Simulation summary

- AlIn3O6 (space group R3): WC (remark: doubtful) harmonic average of the effective mass of holes over crystal directions 1.670 m_e